Calculated properties

crystal	space group	system	theory	remark	result
iridium oxide	P42/mnm	interstitial H (H_i) diffusion, slowest diffusion direction, in the (001) plane, tunneling neglected	r2SCAN+rVV10 + harmonic transition-state theory on rescaled r2SCAN geometries and vibrations	not checked against measurements	log10 of the diffusivity in m²/s (100 °C) -29.5; log10 of the diffusivity in m²/s (400 °C) -19.0; log10 of the diffusivity in m²/s (800 °C) -14.2; activation energy of diffusion (Arrhenius slope at 400 °C) 1.75 eV; log10 of the diffusion prefactor D0 in m²/s (400 °C) -6.0
molybdenum phosphide	P-6m2	freestanding 0.84-nm-thick (10-10)-oriented thin film, asymmetric slab of 6 atomic layers, ordered Cl adlayer of 9.7 atoms/nm² on the P-terminated top surface, T = 300 K, transport along [0001]	DFT-r2SCAN	not checked against measurements; the adsorbed atoms are so close that they probably repel and overlap	ballistic conductance per width 7.47 G₀/nm; ballistic conductance per cross-sectional area 0.689 ×10¹⁵ S/m²; ratio to the bulk's ballistic conductance per area 0.938; ratio to the bulk's conductivity (at the same constant relaxation time) 0.492; ratio to the clean film's ballistic conductance (along the same crystal direction) 0.920
hydroxylated α-Al2O3(0001), with 15.3 bridging OH per nm²	-	reaction O-H* + Ir(acac)3 → O-Ir(acac)2* + Hacac (first ligand exchange), 1.37 nm² cell	rev-vdW-DF2//r2SCAN+rVV10	not checked against measurements; a structure isn't fully relaxed	adsorption energy before reaction (negative if bound) -0.75 eV; reaction energy (from the separated reactants to the separated products) 1.86 eV; reaction energy (from the separated reactants to the separated products, at the best site found) 0.96 eV; reaction energy (from the separated reactants to the adsorbed products, before desorption) 0.48 eV
α-quartz silica	P3221	vacancy-Zr pair (Vac_Si–Zr_Si), charge -1, spin 1/2, about C1 symmetry, nucleus: O with 1 Si at 1.59 Å and 1 Zr at 2.10 Å, part of the defect, 2.66 Å from the atom with the most spin	DD-PBE0 on HSE06 geometries	-	isotropic ¹⁷O hyperfine coupling a -6.61 MHz; axial ¹⁷O hyperfine coupling b (A∥ = a + 2b) -3.56 MHz; quadrupole coupling eQVzz/h of ¹⁷O -3.89 MHz; net spin on the atom (in its Voronoi cell) 0.017 electrons
Ru atom dissolved interstitially in amorphous In2O3	-	defect charge -1, E_F at mid-gap, mean over cells (lowest-energy site in each)	r2SCAN+rVV10 on r2SCAN geometries	not checked against measurements; a learned potential made the glass; charge or spin leaves the guest in some cells	solution energy (against bulk Ru) 2.73 eV; solution energy (against a free Ru atom) -3.94 eV
amorphous indium gallium zinc oxide with an atomic ratio of In:Ga:Zn = 1:1:2	-	O atom (neighbours Zn at 1.90 Å (which has 5 O), In at 2.04 Å (5 O), In at 2.09 Å (6 O)), quenched structure 1 without defects, reorganized into a lower-energy form, spectrum broadened by 1 eV, energy scale aligned using the measured ZnO peak	LAK with a full core hole on r2SCAN geometries	not checked against measurements; a learned potential made the glass	peak cross-section of the O K-edge absorption (1st of 4 peaks) 0.80 Mb; peak cross-section of the O K-edge absorption (2nd of 4 peaks) 0.61 Mb; peak cross-section of the O K-edge absorption (3rd of 4 peaks) 0.47 Mb; peak cross-section of the O K-edge absorption (4th of 4 peaks) 0.43 Mb
dissociative electron attachment to gas-phase WOF2 yielding O⁻ and WF2	-	-	r2SCAN-D4//ωB97X-D3(BJ)	not checked against measurements; a ground state's spin is unsure	thermochemical threshold energy at 0 K 6.43 eV
gold interstitial in amorphous hydrogenated silicon, 10 at.% hydrogen	-	ε_F = E_g/2, referenced to the VBM	r2SCAN+rVV10 on r2SCAN geometries	not checked against measurements; a learned potential made the glass; no lower charge was tried	most stable charge state -1 e
wurtzite ZnO	P63mc	Cu on Zn's site next to interstitial Li, in its lowest form at each charge	DFT-HSE06	not checked against measurements	transition level above the valence band top at a hydrostatic volume change of -1.5% (+1/0) 1.684 eV; transition level above the valence band top at a hydrostatic volume change of +1.5% (+1/0) 1.607 eV; transition level above the valence band top at -2% biaxial strain in the (001) plane (+1/0) 1.605 eV; transition level above the valence band top at +2% biaxial strain in the (001) plane (+1/0) 1.632 eV; transition level above the valence band top at -1% strain under uniaxial stress along [100] in the most favourable orientation (+1/0) 1.630 eV; transition level above the valence band top at +1% strain under uniaxial stress along [100] in the most favourable orientation (+1/0) 1.647 eV
Si-N bond scission by aqueous NH3 in Si(OH)3-N(SiH3)2 (a model cluster for Si3N4)	-	1 M etchant, 3 more waters treated explicitly, associative channel	r2SCAN-D4/SMD//B3LYP-D4	this method missed its lab check; in ωB97M-V/SMD it lies below a neighboring minimum, so is no barrier from that side	Gibbs energy of the second transition state relative to the separated reactants (Si-N breaks, 25 °C) 83.2 kJ/mol
slab model of the tetragonal HfO2 (001) surface (P42/nmc, free-standing, 2 cation layers)	-	3.6 x 3.6 x 5.2 Å reference cell for hkl, uncovered surfaces, symmetry kept fixed	HSE06 on r2SCAN+rVV10 geometries	not checked against measurements; keeps its phase only while its symmetry is held; the k-mesh can miss a band edge	electron affinity (from the bulk band edge, mean of both faces) 2.12 eV
gas-phase reaction CoCp(chd) + H2 → CoH(chd) + CpH	-	chd: 1,3-cyclohexadiene	transition-state theory on CCSD(T)//PBE0-D3(BJ)	not checked against measurements; the saddle lies below the separated products; a large T1 diagnostic; the products need a change of spin; oxidative addition wasn't searched	log10 of the rate per molecule in s⁻¹ under 100 Pa of the co-reactant (200 °C) -19.0; log10 of the rate per molecule in s⁻¹ under 100 Pa of the co-reactant (300 °C) -15.0; log10 of the rate per molecule in s⁻¹ under 100 Pa of the co-reactant (400 °C) -12.3
bare Mo(110)	-	ordered monolayer of the amine C6H7N (R-NH2 → RNH2*, R = phenyl), 4.77 molecules per nm², 2 per cell	r2SCAN+rVV10 on rev-vdW-DF2 geometries	this kind of calculation missed its lab check; such changes were mostly too negative	change in work function on coating -2.33 eV
silicon-rich a-SiN:H ([H] = 13 at.%, cell composition Si52N56H16)	-	reaction Si-H + H2O → Si-OH + H2 of one molecule with one Si-H bond, at one 1.49 Å bond picked for a low transition state, with the attacked Si bonded to 1 H, 2 N and 1 Si, and the leaving H to 1 Si, in the product	r2SCAN+rVV10	the glass is a bond-switching model	Bader charge of the attacked Si 2.43 e; Bader charge of the molecule's O -1.42 e
reaction TiCpCl3* + Al* → TiCpCl2* + AlCl* on Al-terminated Al3Ti(110)	-	-	harmonic transition-state theory on RPBE//rev-vdW-DF2	a lower path, on which other bonds change too, may exist; a lower minimum lies just before the saddle	log10 of the forward rate constant in s⁻¹ (200 °C, per site at unit coverages) 0.8; log10 of the forward rate constant in s⁻¹ (300 °C, per site at unit coverages) 2.7; log10 of the forward rate constant in s⁻¹ (400 °C, per site at unit coverages) 4.1
OH-covered wurtzite CoO(0001) (5.7 bridging OH/nm²) as a model for the native oxide on Co	-	reaction HfCl4 → HfCl3* + Cl*, slab cell with a surface area of 1.40 nm²	rev-vdW-DF2//r2SCAN+rVV10	r2SCAN+rVV10 missed its lab check on barriers; includes a rearrangement of the surface; this method nearly closes the oxide's gap	activation barrier (from the adsorbed state) 0.34 eV